Simulation summary

With r2SCAN meta-GGA, we obtain for a Si_{i} center in cubic InAs (space group F-43m) (charge state +2) a distance from Si to As (the 3 nearest As) of 2.58 Å, a distance from Si to As (the 4th nearest As) of 2.59 Å and a distance from Si to In (the 6 nearest In) of 3.24 Å.